DFT results

[r²SCAN] CaNiAu5As3 (space group Pm): enthalpy of formation = -0.32 eV/atom
[r²SCAN] ScSi3N5 (space group P63/mmc): enthalpy of formation = -1.14 eV/atom
[r²SCAN] SrNb2 (space group Pmma): enthalpy of formation = 0.05 eV/atom
[r²SCAN] MgSn(AsO4)2 (space group C2/m): enthalpy of formation = -1.76 eV/atom
[HSE06+D3] Cu2CoSe3 (space group Cc): enthalpy of formation = -0.19 eV/atom
[r²SCAN] Tb2O3 (space group C2/c): enthalpy of formation = -3.81 eV/atom [measured: Tb2O3 (cubic, Ia-3): formation enthalpy -1865.2 kJ/mol (298 K)]
[r²SCAN] Co4NiIr5 (space group P2/m): enthalpy of formation = 0.04 eV/atom
[r²SCAN] YIn3N4 (space group R3m): enthalpy of formation = -0.51 eV/atom